| formula | symmetry | theory | result |
|---|---|---|---|
| LaRh₆As₄ | P6̄m2 | r²SCAN | La 5d orbital occupancy per atom 2.2; occupied La 5d band centre relative to E_F -3.51 eV; La 4f orbital occupancy per atom 0.2; occupied La 4f band centre relative to E_F -2.31 eV; Rh 4d orbital occupancy per atom 8.3; occupied Rh 4d band centre relative to E_F -2.96 eV |
| Ca₄Ag₂Ge | R3̄m | r²SCAN | V/N 28 Å³/atom |
| CsLiNbCl₆ | P3̄1c | r2SCAN+rVV10 | total magnetic moment per atom 0.1 μB per atom |
| Li2TlAsBr6 | R-3 | r2SCAN shifted to the HSE06 gap with spin–orbit coupling | long-wavelength limit of the optical refractive index n_∞ 2.19; electronic part of the relative permittivity (ε_el) 4.78; n(589 nm) 2.35; static electronic birefringence 0.046; birefringence Δn at 589 nm 0.055; Abbe number (ν_d) 7.9 |